When a slab cut parallel to the (11-20) plane of CaPtAl2 (about 9 Å thick, orientation given in the ordered crystal's axes, with indium in place of the outermost aluminum) is calculated with TASK, the E_vac − E_F is 3.48 eV.